Calculated properties

r2SCAN predicts that Fr4IrO4 in C2/m (remark: not the ground state) has a maximum atom-resolved spin moment of 1.674 μB.